Calculated properties

Within PBEsol, interstitial Pd (Pd_i) diffusion in monoclinic zirconium dioxide [P21/c] (path: the lowest for long-range travel within one plane, charge +2) (remark: not checked against measurements) is found to have a migration barrier of 3.48 eV, a volume of migration, defined as +∂E_m/∂p of 15.1 Å3, a rate of change of the diffusion barrier with equibiaxial tensile strain in the (001) plane of 159 meV/% and a strain derivative of the migration barrier for uniaxial stress along [100] (tensile strain positive) of -51 meV/%. Within r²SCAN, the recoil ejection of C from the surface of bare 4H-SiC(11-20) (kick along the outward normal to the C atom, which has 4 C-Si bonds to the surface and lies 1.56 Å below the highest atom, 1.07 nm² cell at 0 K) (remark: Bader's method divides the host's own bonds unreliably) is found to have a Bader effective charge of the struck carbon atom before momentum transfer of -2.71 e and an avg. Bader charge (bonded Si neighbors, pre-kick) of 2.68 e. H interstitial in 3:1:2 (In:Al:Zn) amorphous In-Al-Zn oxide (mean over sites) was studied in HSE06 (remark: a learned potential made the glass; not checked against measurements; the RPA puts such levels lower in energy; some of its traps are shallow in r2SCAN, and may ionise in a larger cell), where its (-1/+1) charge transition level below the CBM equals -0.61 eV and its +1/-1 defect level depth below the conduction band edge (positive = below E_C), after any hop to a lower-energy site in each charge state equals -0.63 eV. azabenzene on bare IrO2(110) (coverage 0.83 per nm², intact) was studied in rev-vdW-DF2 (remark: the thin slab distorts), where its length of the shortest adsorbate-to-surface N-Ir bond equals 2.07 Å. Within r²SCAN ΔSCF on r²SCAN+rVV10 geometries, a C atom (in C6H16N2Zr; bonded to 3 H and N; one of 2 alike) of the adsorbed product of the step O-H* + O-Zr(NEtMe)3* → (O)2Zr(NEtMe)2* + HNEtMe (earlier: Zr(NEtMe)4 binds at O-H and loses NEtMe as HNEtMe) on hydroxylated hexagonal La2O3(0001), with 10.0 OH per nm² (coverage 0.83 per nm²) (remark: not checked against measurements; one of several forms of this termination; the surface is metastable, as it has a lower form; the product may have lower forms; a little less sure, as it converged slowly) is found to have a C 1s chemical shift relative to C bonded to 3 H and N in gaseous tetrakis(ethylmethylamido)zirconium, averaged over 4 such atoms of -1.74 eV and a final-state (screening) part of the C 1s shift (relative to C bonded to 3 H and N in gaseous Zr(NEtMe)4, a mean over 4 such atoms) of -0.77 eV. Within HSE06 on r²SCAN geometries, an O atom (bonded to 1 Ga and 2 Zn; 2.72 Å from the defect) at interstitial H (charge +1; as a hydroxyl; nearest metals Ga at 2.3 Å, Zn at 2.4 Å, Ga at 2.4 Å, Ga at 2.6 Å and Zn at 2.7 Å) in amorphous GaZnO_x (Ga/Zn = 1/2) (remark: such values missed their lab check; a learned potential made the glass) is found to have a ¹⁷O NMR quadrupolar coupling parameter C_Q of 3.44 MHz. Within r²SCAN, a free-standing 0.56 nm diameter [100] nanowire of Mo3Al [Pm-3n] (8 atoms per repeat, as Al2Mo6) (remark: this method missed its lab check on elements' work functions) is found to have a workfunction ϕ of 4.00 eV. Hf on Nb's site in Nb4N3 [I4/mmm] (the lowest of the inequivalent sites) was studied in optB86b-vdW on r²SCAN geometries (remark: not checked against measurements), where its solution energy of Hf relative to bulk Hf and bulk Nb equals -1.05 eV.